Calculated properties

W2FeB2 [P4/mbm, #127], +1.5% [001] uniaxial strain, lateral dimensions fixed by PBEsol+DMFT -> largest lasting moment of a d shell in the paramagnet 1.393 μB, largest instantaneous moment of a d shell 2.078 μB
Ba4BiO6 [R-3c, #167], (10-10) plane strained biaxially by -2.4% by HSE -> density of states within about 0.4 eV of the Fermi level 0.227 states/eV per atom, energy relative to the unstrained cell 10.12 meV/atom, mean in-plane stress, positive in tension -3.711 GPa
MnCo2Pt8 [C2/m, #12], (100) plane strained biaxially by -2% by GGA-PBEsol -> longest distance from Mn to its first shell of neighbours 2.754 Å, strain normal to the (100) plane 2.413 %
La4RhAg2In [R-3m, #166] by PET-OMAD-S (machine-learned potential) -> volume 26.1 Å³/atom
ordered ZnS0.75Te0.25 [R3m, #160], at p = 6 GPa by HSE -> volume 20.4 Å³/atom
TaTi2SiC4 [P3m1, #156], (10-10) plane strained biaxially by -4.5% by vdW-DF3-opt2 -> density of states within about 0.2 eV of the Fermi level 0.267 states/eV per atom, energy relative to the unstrained cell 50.25 meV/atom, mean in-plane stress, positive in tension -14.01 GPa
HfSnPtSe6 [P3m1, #156] by HSE12s -> calculated band gap 0.60 eV
ordered PuAs0.75P0.25 [Pm-3m, #221], +1.5% equibiaxial strain in (001), other strain components zero by MGGAC -> net moment 2.46 μB/atom
YHfPt6 [P4/mmm, #123] by MACE-MPA-0 (machine-learned potential) -> elastic constant C44 106.6 GPa, Poisson's ratio (Hill average) 0.316, longitudinal speed of sound in a polycrystal 4.402 km/s, transverse speed of sound in a polycrystal 2.284 km/s, elastic Debye temperature 295.8 K
delafossite AgInO2 [R-3m] by GAM -> mean electron mass 0.24 m_e
Au5In [R32, #155] by rMS-RPBEl -> calculated band gap 0.00 eV
V4Pd [Fmmm, #69] by SevenNet-l3i5 (machine-learned potential) -> volume 13.8 Å³/atom
SrCuCrS3 [Cmcm], spins 120° spiral by HSE -> net moment 0.00 μB/atom
C6H6N2O2Te [P-1, #2], (001) plane strained biaxially by +2% by rVV10 -> mean electron mass 1.94 m_e
Zr3Co8In [P3m1], no spin by GGA-PBEsol -> volume 13.1 Å³/atom
MoCrPt6 [P4/mmm], +2% biaxial strain in the (100) plane by r²SCAN -> volume 15.4 Å³/atom